DFT results

compound; space group; functional; remark; highest phonon wavenumber at q = 0 (without LO–TO splitting) [1/cm]
GaAl6N3As4; C2/m; PBEsol; without LO-TO splitting; 813